- clean tungsten (110) surface, reaction [C4H9S]* + LaCp3 → C5H5* + [C4H9S]La(C5H5)2 (LaCp3 = tris(cyclopentadienyl)lanthanum) at a full inhibitor layer of butanethiol (bound by BuSH → C4H9S* + ½ H2; 6.1 per nm²), less one molecule per cell,, 1.48 nm² supercell: r²SCAN+rVV10 (remark: not checked against measurements; from a constrained structure, not a true saddle; the reference layer relaxed to a lower form) transition-state energy (relative to the separated reactants) 3.76 eV, activation barrier (from the adsorbed state) 4.55 eV
- amorphous HfO2 with 6.7 OH/nm², HfI4 adsorbed on a full inhibitor layer of bis(dimethylamino)dimethylsilane (bound by SiMe2(NMe2)2 + H* → SiC4H12N* + C2H7N; 1.7 per nm²), less one molecule per cell,, 1.19 nm² surface unit cell, gas-phase pressure of 10 Pa: transition-state theory on ωB97M-V//r²SCAN+rVV10 (remark: not checked against measurements; one patch of a glass that a learned potential made; with estimated vibrations) log10 of the equilibrium fractional coverage by the intact molecule, ignoring reactions (250 °C) -0.2
- Si(100)-2×1 fully covered by H–Si–Si–OH dimers with the same orientation along the row, reaction Si-H* + Ru(tmm)(CO)3 → Si-Ru(CO)3(tmm·H)* (Ru(tmm)(CO)3 = tricarbonyl(trimethylenemethane)ruthenium) at a full inhibitor layer of (dimethylamino)trimethylsilane (bound by SiMe3(NMe2) + H* → SiC3H9* + C2H7N; 3.4 per nm²), less one molecule per cell,, 1.18 nm² surface unit cell, gas-phase pressure of 10 Pa: transition-state theory on rev-vdW-DF2//r²SCAN+rVV10 (remark: not checked against measurements; its electronic state is in doubt; the product can fall back, so it assumes a further step that takes 1 s; with estimated vibrations) log10 of the net rate per site in s⁻¹, ignoring competing reactions (150 °C) -29.1, log10 of the net rate per site in s⁻¹, ignoring competing reactions (250 °C) -26.3, log10 of the net rate per site in s⁻¹, ignoring competing reactions (350 °C) -24.4
- TiN(111), with a full layer of O in the places of the next N, and H on one O in three, carrying the product of O-H* + Mo(NMe2)4 → O-Mo(NMe2)3* + HNMe2, reaction Mo(NMe2)3* + H2 → MoH(NMe2)2* + HNMe2, 0.93 nm² surface unit cell, gas-phase pressure of 10 Pa: transition-state theory on r²SCAN+rVV10 (remark: not checked against measurements; the precursor's own reaction is doubtful) Arrhenius activation energy of the reaction from the adsorbed state (250 °C) 1.70 eV, log10 of the prefactor of the reaction from the adsorbed state in s⁻¹ (250 °C) 11.1, log10 of the rate constant of the reaction from the adsorbed state in s⁻¹ (250 °C) -5.3, log10 of the reverse rate constant in s⁻¹ (250 °C) 7.2, log10 of the reaction probability per collision (250 °C) -18.2
- a-MoO3 (4.1 OH nm⁻²), modelling the native oxide of molybdenum, bearing the surface product of O-H* + MoOF4 → O-MoOF3* + HF, reaction MoOF3* + H2 → MoHOF2* + HF, 1.46 nm² surface unit cell, gas-phase pressure of 10 Pa: transition-state theory on optB88-vdW//r²SCAN+rVV10 (remark: not checked against measurements; from a constrained structure, not a true saddle; one patch of a glass that a learned potential made; the precursor's own reaction is doubtful; with estimated vibrations) log10 of the reaction probability per collision (250 °C) -14.9
- OH-terminated a-WO3 (4.1 OH/nm²) as a model for tungsten native oxide, reaction Ru(EtCp)(dmpd) → C14H19Ru* + H* (by C-H scission; Ru(EtCp)(dmpd) = (2,4-dimethylpentadienyl)(ethylcyclopentadienyl)ruthenium), 1.46 nm² supercell: HSE06-D3(BJ)//r²SCAN+rVV10 (remark: r2SCAN+rVV10 missed its lab check on barriers; from a constrained structure, not a true saddle; its electronic state is in doubt; one patch of a glass that a learned potential made) transition-state energy (relative to the separated reactants) 1.34 eV
- amorphous SiO2 with 4.1 OH/nm², reaction O-H* + Ir(MeCp)(chd) → O-Ir(chd)* + MeCpH (Ir(MeCp)(chd) = (1,3-cyclohexadiene)(methylcyclopentadienyl)iridium), 1.45 nm² surface unit cell, gas-phase pressure of 10 Pa: transition-state theory on r²SCAN+rVV10 (remark: not checked against measurements; one patch of a glass that a learned potential made; the slab has a lower form) Arrhenius activation energy of desorption of the gaseous product (250 °C) 1.36 eV, log10 of the prefactor of desorption of the gaseous product in s⁻¹ (250 °C) 18.8, log10 of the rate constant of desorption of the gaseous product in s⁻¹ (250 °C) 5.7
- clean copper (111) surface, reaction [C6H6N]* + Si2Cl6 → Cl* + [C6H6N]Si(SiCl3)Cl2 at a full inhibitor layer of aniline (bound by aniline → C6H6N* + ½ H2; 5.4 per nm²), 1.48 nm² supercell: optB88-vdW//r²SCAN+rVV10 (remark: not checked against measurements; a surface atom is drawn up, over an unknown barrier) reaction energy (from the separated reactants to the adsorbed products) -0.57 eV, reaction energy (from the separated reactants to the separated products) 0.52 eV
- disordered RuO2 layer on Ru(0001), with 3.8 OH per nm² (a model of ruthenium's native oxide), tetrakis(dimethylamido)hafnium adsorbed on a full inhibitor layer of 3-hexyne (bound by hexyne → C6H10*; 0.6 per nm²), 1.57 nm² cell: optB88-vdW//r²SCAN+rVV10 (remark: not checked against measurements; its electronic state is in doubt; one patch of a glass that a learned potential made) molecular adsorption energy (negative if bound) -3.02 eV
- clean molybdenum (110) surface, reaction AlCl3 → AlCl2* + Cl* at a full inhibitor layer of butanethiol (bound by BuSH → C4H9S* + ½ H2; 5.9 per nm²), less one molecule per cell,, 1.54 nm² surface unit cell, gas-phase pressure of 10 Pa: transition-state theory on optB88-vdW//r²SCAN+rVV10 (remark: not checked against measurements; from a constrained structure, not a true saddle; the top may be a constrained point on the way into the layer; with estimated vibrations) log10 of the rate constant of the reaction from the adsorbed state in s⁻¹ (250 °C) 5.8
- OH-terminated hexagonal La2O3(0001) at a coverage of 10.0 OH nm⁻², reaction Ru(tmm)(CO)3 → RuC7H6O3* (in which the surface's O-H bond parts; Ru(tmm)(CO)3 = tricarbonyl(trimethylenemethane)ruthenium) at a full inhibitor layer of butanethiol (bound by BuSH + OH* → C4H9S* + H2O; 5.8 per nm²), less one molecule per cell,, 1.20 nm² surface unit cell, gas-phase pressure of 10 Pa: transition-state theory on optB88-vdW//r²SCAN+rVV10 (remark: not checked against measurements; a higher saddle may lie on the way; an unconfirmed saddle; other bonds change too; the slab has a lower form; the surface has many forms, and lower ones may exist; with estimated vibrations) log10 of the reverse rate constant in s⁻¹ (250 °C) 11.3
- amorphous Al2O3 with 7.2 F per nm², reaction HfCl4 → HfCl3* + Cl* at a full inhibitor layer of aniline (bound by aniline → aniline*; 0.9 per nm²), 1.11 nm² cell: rev-vdW-DF2//r²SCAN+rVV10 (remark: not checked against measurements; in the adsorbed product the ligand only bridges to the surface; one patch of a glass that a learned potential made; the slab has a lower form) reaction energy (from the separated reactants to the adsorbed products) -1.06 eV
- Si0.5Ge0.5(100) with Si-OH and Ge-H on every dimer, zigzagging between the two sides of the row, reaction Ge-H* + MoCl5 → Ge-MoCl4* + HCl at a full inhibitor layer of (dimethylamino)trimethylsilane (bound by SiMe3(NMe2) + H* → SiC3H9* + C2H7N; 3.3 per nm²), less one molecule per cell,, 1.22 nm² supercell: optB88-vdW//r²SCAN+rVV10 (remark: not checked against measurements; an electron may have moved between the precursor and the surface; from a constrained structure, not a true saddle; one random arrangement of the alloy) transition-state energy (relative to the separated reactants) 0.58 eV, activation barrier (from the adsorbed state) 1.89 eV, shift of the transition-state energy by the inhibitor (inhibited less uninhibited surface, each at its best site) 1.37 eV
- clean ruthenium (0001) surface, reaction [C4H9S]* + TiI4 → I* + [C4H9S]TiI3 at a full inhibitor layer of butanethiol (bound by BuSH → C4H9S* + ½ H2; 5.7 per nm²), 1.57 nm² surface unit cell, gas-phase pressure of 10 Pa: transition-state theory on r²SCAN+rVV10 (remark: not checked against measurements; a higher saddle may lie on the way; an inhibitor lifts off the surface, over an unknown barrier; from a constrained structure, not a true saddle; includes a rearrangement of the surface; the top may be a constrained point on the way into the layer; with estimated vibrations) Arrhenius activation energy of the reaction from the adsorbed state (400 °C) 2.52 eV, log10 of the prefactor of the reaction from the adsorbed state in s⁻¹ (400 °C) 12.4, log10 of the rate constant of the reaction from the adsorbed state in s⁻¹ (400 °C) -6.4, log10 of the reverse rate constant in s⁻¹ (400 °C) 1.8, log10 of the reaction probability per collision (400 °C) -18.7
- clean platinum (111) surface, reaction C4H9S* + H2O → BuSH + OH* at a full inhibitor layer of butanethiol (bound by BuSH → C4H9S* + ½ H2; 5.4 per nm²), 1.67 nm² surface unit cell, gas-phase pressure of 10 Pa: transition-state theory on rev-vdW-DF2//r²SCAN+rVV10 (remark: r2SCAN+rVV10 missed its lab check on layers' densities and losses; the loss may only thin the layer; the reference surface relaxed to a lower form) log10 of the net rate per site in s⁻¹, ignoring competing reactions (150 °C) -18.7, log10 of the net rate per site in s⁻¹, ignoring competing reactions (250 °C) -15.0, log10 of the net rate per site in s⁻¹, ignoring competing reactions (350 °C) -12.4, log10 of the net rate per site in s⁻¹, ignoring competing reactions (450 °C) -10.5
- wurtzite CoO(0001) with 5.7 bridging OH per nm² (a model of cobalt's native oxide), carrying the product of Ru(tmm)(CO)3 → C7H5O3Ru* + H* (by C-H scission, and then H2O leaves to the gas, taking the surface's OH with it), reaction Ru(CO)3(C4H5)* + H2 → Ru(CO)2(C4H5)(H2)* + CO, 1.40 nm² cell: HSE06-D3(BJ)//r²SCAN+rVV10 (remark: not checked against measurements; the precursor's own reaction is doubtful) reaction energy (from the separated reactants to the adsorbed products) 2.07 eV, reaction energy (from the separated reactants to the separated products) 2.06 eV, desorption energy of the gaseous product -0.01 eV
- amorphous Si3N4 film surface with NH2 and NH site densities of 4.3 and 4.3 nm⁻², respectively, tris(acetylacetonato)iridium adsorbed, 2.33 nm² supercell: rev-vdW-DF2//r²SCAN+rVV10 (remark: not checked against measurements; one patch of a glass that a learned potential made; the slab has a lower form) molecular adsorption energy (negative if bound) -0.89 eV
- amorphous Ta2O5 with 4.7 OH per nm², carrying the product of O-H* + Ru(EtCp)(NC4H4) → O-Ru(EtCp)* + pyrrole, reaction Ru(EtCp)* + H2 → RuH* + EtCpH, 1.27 nm² cell: rev-vdW-DF2//r²SCAN+rVV10 (remark: not checked against measurements; one patch of a glass that a learned potential made; the slab has a lower form) reaction energy (from the separated reactants to the adsorbed products) -0.07 eV, reaction energy (from the separated reactants to the separated products) 1.98 eV, desorption energy of the gaseous product 2.05 eV